Simulation summary

## F on O's site in amorphous In-Ga-Zn oxide (In:Ga:Zn = 3:1:2)
HSE results
remark: a learned potential made the glass; not checked against measurements; the sites that gave a value needn't be typical; some of the neutral vacancies are shallow in r2SCAN, and may ionise in a larger cell
standard deviation over sites of the Fermi level, counted upwards from the conduction band minimum, at which the ion takes two electrons and parts into a neutral O vacancy and a distant ion (charge +1): 0.30 eV

## F on O's site in amorphous In-Ga oxide (In:Ga = 1:5)
HISS results
remark: a learned potential made the glass; not checked against measurements
standard deviation over sites of the Fermi level, counted upwards from the conduction band minimum, at which the ion takes two electrons and parts into a neutral O vacancy and a distant ion (charge +1): 0.24 eV